Simulation summary

When rhombohedral GaLiF4 in R-3m is calculated with PBE+D3(BJ), the electron band mass is 0.60 m₀.
When AgBiSbCl in R3m (at 1 GPa) is calculated with LDA, the electron band mass is 0.24 m₀.
We ran GLLB-SC on WO3 in P4/nmm (+4.5% shear strain between [001] and [110]) (remark: doubtful) and found that its electron band mass is 0.37 m₀. In the lab, unstrained WO3 (P21/c) shows an electron mass of 0.9 m_e (298 K, approximate value).
When orthorhombic Al3B5As8 in Pmm2 is calculated with LDA, the electron band mass is 0.26 m₀.
When LiNbO3-type ZnSnO3 in R3c is calculated with GGA-PBE, the electron band mass is 0.16 m₀.
When monoclinic GeSiO4 in C2 is calculated with GGA-PBE, the electron band mass is 0.56 m₀.
We ran GGA-PBE on tetragonal Al3PAs2 in I-4m2 (remark: doubtful) and found that its electron band mass is 0.33 m₀.
We ran GGA-PBEsol on orthorhombic Pb2ZrTiO6 (PZT 50/50) in Pmm2 (remark: doubtful) and found that its electron band mass is 1.00 m₀.
We ran r2SCAN+D3(BJ) on hexagonal MoWSe4 in P-6m2 and found that its electron band mass is 0.55 m₀.
We ran PW91 on tetragonal RbCsGe2Cl6 in P4/mmm and found that its electron band mass is 0.14 m₀.
We ran r²SCAN on tetragonal AlGaMgSe4 in I-4 and found that its electron band mass is 0.24 m₀.
When tetragonal Li6Se2ClI in P4/mmm is calculated with r²SCAN (remark: doubtful), the electron band mass is 0.36 m₀.
We ran LDA on monoclinic LaAs3O8 in Cm and found that its electron band mass is 1.36 m₀.
We ran GLLB-SC on lithium niobate-type zinc metagermanate (+1% biaxial strain in the (10-10) plane) and found that its electron band mass is 0.24 m₀.
We ran vdW-DF2 on ScAl3N4 in Cm (+2% biaxial strain in the (100) plane, other dimensions held) (remark: doubtful) and found that its electron band mass is 0.34 m₀.
We ran r²SCAN on orthorhombic Hf2BaCaO6 in Amm2 (on the lattice of CaPbHf2O6) and found that its electron band mass is 0.58 m₀.